Computed values

| Formula | Case | Theory | Result |
|---|---|---|---|
| intermediate in the aqueous oxidation of the Si-Si bond of SiH(SiH3)(OH)-SiH3 (a cluster model of silicon) by HO2⁻ | 3 further explicit waters, etchant at 1 mol/L, multistep oxidation; at this point: adduct | ωB97M-V/SMD//B3LYP-D4 | Wiberg bond order between the central Si and the leaving Si 0.89; charge of the central Si in Knizia's intrinsic atomic orbital scheme 0.81 e; IAO-derived partial atomic charge on the Si being displaced 0.30 e |
| first intermediate in the aqueous cleavage of the Si-Si bond of SiHF-Si on an edge of a ten-atom cage cut from silicon and capped with H, as on a (100) face (a cluster model of silicon) by F⁻ | 3 further explicit waters, etchant at 1 mol/L, associative path; at this point: adduct | ωB97M-V/SMD//B3LYP-D4 | Wiberg bond order between the central Si and the leaving Si 0.93; charge of the central Si in Knizia's intrinsic atomic orbital scheme 0.83 e; IAO-derived partial atomic charge on the Si being displaced -0.01 e |
| the first transition state in the aqueous cleavage of the Si-Si bond of Si(OH)-Si under the dimer of a nine-atom cage cut from Si(100) and capped with H (a cluster model of silicon) by HF2⁻ | 3 further explicit waters, etchant at 1 mol/L, associative path; at this point: Si-F forms and 2 H transfers | ωB97M-V/SMD//B3LYP-D4 | Wiberg bond order between the central Si and the leaving Si 0.93; charge of the central Si in Knizia's intrinsic atomic orbital scheme 0.69 e; IAO-derived partial atomic charge on the Si being displaced 0.18 e; Wiberg bond order (WBO) of the forming silicon–fluorine bond 0.18 |
| first transition state in the aqueous oxidation of the Si-Si bond of Si(OSiH3)(SiH3)(OH)-SiH3 (a cluster model of silicon with oxygen) by peracetic acid | 3 further explicit waters, etchant at 1 mol/L, multistep oxidation; at this point: Si-O forms and 3 H transfers | ωB97M-V/SMD//B3LYP-D4 | Wiberg bond order between the central Si and the leaving Si 0.88; charge of the central Si in Knizia's intrinsic atomic orbital scheme 1.09 e; IAO-derived partial atomic charge on the Si being displaced 0.30 e; Wiberg bond order (WBO) of the forming silicon–oxygen bond 0.40 |
| the first transition state in the aqueous oxidation of the Si-Si bond of Si(SiH3)2(OH)-SiH3 (a cluster model of silicon) by HO2⁻ | 4 further explicit waters, etchant at 1 mol/L, multistep oxidation; at this point: Si-O forms | ωB97M-V/SMD//B3LYP-D4 | Wiberg bond order between the central Si and the leaving Si 0.93; charge of the central Si in Knizia's intrinsic atomic orbital scheme 0.61 e; IAO-derived partial atomic charge on the Si being displaced 0.33 e; Wiberg bond order (WBO) of the forming silicon–oxygen bond 0.17 |
| second transition state in the aqueous cleavage of the Si-Si bond of Si(NH2)3-SiH3 (a cluster model of silicon-rich nitride) by HF | 3 further explicit waters, etchant at 1 mol/L, associative path; at this point: 2 H transfers | ωB97M-V/SMD//B3LYP-D4 | Wiberg bond order between the central Si and the leaving Si 0.88; charge of the central Si in Knizia's intrinsic atomic orbital scheme 1.39 e; IAO-derived partial atomic charge on the Si being displaced 0.27 e |
| first transition state in the aqueous cleavage of the Si-Si bond of Si(SiH3)(OH)2-SiH3 (a cluster model of silicon) by HF with H3O⁺ | 3 further explicit waters, etchant at 1 mol/L, its parts already together, associative path; at this point: Si-F forms and H transfer | ωB97M-V/SMD//B3LYP-D4 | Wiberg bond order between the central Si and the leaving Si 0.87; charge of the central Si in Knizia's intrinsic atomic orbital scheme 1.12 e; IAO-derived partial atomic charge on the Si being displaced 0.25 e; Wiberg bond order (WBO) of the forming silicon–fluorine bond 0.22 |
| first transition state in the aqueous cleavage of the Si-Si bond of SiH2(OH)-Si(SiH3)(GeH3)2 (a cluster model of SiGe) by HF | 3 further explicit waters, etchant at 1 mol/L, associative path; at this point: Si-F forms and 2 H transfers | ωB97M-V/SMD//B3LYP-D4 | Wiberg bond order between the central Si and the leaving Si 0.91; charge of the central Si in Knizia's intrinsic atomic orbital scheme 0.93 e; IAO-derived partial atomic charge on the Si being displaced -0.14 e; Wiberg bond order (WBO) of the forming silicon–fluorine bond 0.30 |